Simulation summary

According to r2SCAN+D3(BJ)-ATM, Cu3AsTe2Se2 in C2 has a formation energy of -0.11 eV/atom.
At the SCAN+rVV10 level, AlNbHf$_2$ in P4/mmm, no. 123 shows a formation energy of -0.22 eV/atom.
At the PBEsol level, SnGaInSrO$_6$ in R3, no. 146 shows a formation energy of -1.99 eV/atom.
According to PBEsol, ZnCu$_2$SiSTe$_3$ in Cm, no. 8 has a formation energy of -0.22 eV/atom.
According to r2SCAN, Li$_3$NaRb$_2$H$_6$ in C2, no. 5 has a formation energy of -0.33 eV/atom.
At the LDA level, YIn$_3$Sc$_2$N$_6$ in C2/m, no. 12 (remark: doubtful: it includes the strain energy of another functional's geometry) shows a formation energy of -1.31 eV/atom.
According to LDA, AgCdCl$_3$ in P-31m, no. 162 has a formation energy of -0.94 eV/atom.
At the SevenNet-l3i5 (machine-learned potential) level, Al$_2$GaPdIr$_2$Ti$_3$ in Amm2, no. 38 shows a formation energy of -0.82 eV/atom.
According to PBEsol, In4Ga3AlAs8 in P-4m2 has a formation energy of -0.25 eV/atom.
At the vdW-DF-cx level, GaRuMg$_2$ in P6$_3$/mmc, no. 194 (remark: doubtful: it includes the strain energy of another functional's geometry) shows a formation energy of -0.15 eV/atom.
According to SCAN, Ni$_3$PdCo$_2$As$_3$ in Amm2, no. 38 (remark: doubtful: it includes the strain energy of another functional's geometry) has a formation energy of -0.23 eV/atom.
At the LDA level, Ag$_2$InAu in P4/mmm, no. 123 (remark: doubtful: it includes the strain energy of another functional's geometry) shows a formation energy of -0.01 eV/atom.